{"formula": "rhombohedral Al4C3", "xc": "the Bethe-Salpeter equation for an X-ray absorption spectrum (on r²SCAN's bands)", "remark": "at one of C's 2 sites", "BSE absorption cross-section at the first C K-edge peak [Mb]": 2.17}
{"formula": "(CS2)(S12)", "sg": "R-3m", "xc": "the Bethe-Salpeter equation for an X-ray absorption spectrum (on r²SCAN's bands)", "BSE absorption cross-section at the first C K-edge peak [Mb]": 11.8}
{"formula": "trigonal Ho2CF2", "sg": "P-3m1", "xc": "the Bethe-Salpeter equation for an X-ray absorption spectrum (on r²SCAN's bands)", "BSE absorption cross-section at the first C K-edge peak [Mb]": 2.37}
{"formula": "alpha-CF4", "sg": "C2/c", "xc": "the Bethe-Salpeter equation for an X-ray absorption spectrum (on r²SCAN's bands)", "BSE absorption cross-section at the first C K-edge peak [Mb]": 35.6}